DFT results

Crystal	Space group	Case	Method	Isotropic ¹⁷O HFCC [MHz]	¹⁷O dipolar hyperfine coupling T (A∥ = a$_{iso}$ + 2T) [MHz]	¹⁷O C$_Q$ [MHz]	η	net spin within the atom's Voronoi cell [electrons]	PAW-sphere s spin population of the atom [electrons]
monoclinic hafnium(IV) oxide	-	In$_{Hf}$-N$_{O}$ pair, charge +1, spin 1/2, on the O site with 3 Hf at a mean 2.08 Å, about C1 symmetry, nucleus: O with 3 Hf at 2.07 to 2.16 Å, 2.59 Å from the atom with the most spin	HSE06	-6.60	-5.52	0.82	0.89	0.033	0.001
alpha-aluminum(III) oxide	R-3c	La$_{Al}$-Zr$_{Al}$ pair, charge +2, spin 1/2, about C1 symmetry, nucleus: O with 4 Al at 1.85 to 1.97 Å, 2.58 Å from the atom with the most spin	HSE06	-3.51	-4.84	2.14	0.54	0.025	0.001